Simulation summary

crystal, symmetry, case, functional, remark, result
HfTaSe₃Te, P3m1, "I-for-Te substitution, 1 of 4 replaced", r2SCAN+rVV10+SOC, -, density of states within about 0.4 eV of the Fermi level 0.328 states/eV per atom
LiCdBO₃(110), P-1, slab thickness = 13.1 Å, GGA-PBEsol, -, surface energy 0.96 J/m2
Rb₂VF₂Br₄(100), I4/mmm, slab thickness = 11.2 Å, HSE03, -, calculated band gap 1.83 eV
Ir₂Rh₃, P-1, "neutral vacant Ir site (next to 5 Ir and 7 Rh), 30-atom cell, Rh-rich growth conditions", BEEF-vdW, doubtful: it includes the strain energy of another functional's geometry, formation energy 1.44 eV
Ba2Ag, -, "(100) film, about 12 Å thick, with Zn for the outermost Ag", r²SCAN, -, work function 2.67 eV
HfZr₂S₃Te₃, P1, "2D sheet, thickness 1 layer", rVV10, doubtful: the gap is so narrow that the bands may be crossed or inverted, calculated band gap 0.10 eV
SrMg₂P₂(11-20), P-3m1, slab thickness = 10.7 Å, HSE06, -, surface energy 0.93 J/m2
Hf3PtCu2Zn3, P-62m, "(10-10) surface, 11.8 Å film", r2SCAN+SOC, -, calculated band gap 0.00 eV
Au₃In₂Bi(010), Cmcm, slab thickness = 7.7 Å, LDA, -, density of states within about 0.2 eV of the Fermi level 0.542 states/eV per atom
Mn₃FeC₄, Pmm2, -, r²SCAN, -, magnetic moment 1.10 μB/atom
La₂Ni₂O₅, P4₂/m, -, HSE06, -, bulk modulus 145 GPa
Ti₂B₃, C2/c, "C-for-B substitution (site 3 of 3), 1 of 30 replaced", r²SCAN, -, lattice constant a 3.237 Å; lattice constant b 18.96 Å; lattice constant c 3.019 Å; mean distance from the doped site to its 2 nearest neighbours 1.706 Å; change in volume per atom -0.619 %